Simulation summary

ScSbTe (I4/mmm, No. 139); r2SCAN+rVV10; ħω_p (intraband, unscreened) 3.56 eV; lowest principal unscreened plasma frequency 0.64 eV; energy of the lowest-lying plasmon 16.41 eV; fraction of incident sunlight absorbed by an opaque specimen 45 %; visible transmittance T_vis at a film thickness of 10 nm 28 %; energy width ΔE of the hyperbolic window 0.61 eV